compound; system; functional; remark; work function φ [eV]
Nb₂S₃Te; sheet; hybrid DFT (HSE06); doubtful; 6.01
MoSnS₄; sheet; DFT (PBEsol); -; 5.85
SnSeTe; sheet, +1% biaxial strain in its plane; DFT-LDA; -; 5.48
MoReSe4; sheet, +1% uniaxial strain along a shortest lattice vector, other dimensions held; DFT (r2SCAN); -; 4.38
PuI₃; sheet; DFT (PBEsol); doubtful; 5.17
TiCl₃; sheet, +4% uniaxial strain along a shortest lattice vector, other dimensions held; DFT (PBEsol); -; 5.08
NbMoTe4; sheet; rSCAN; -; 5.11
NbMoS4; sheet; HSEsol; doubtful: this k-mesh is coarse for a metal; 6.37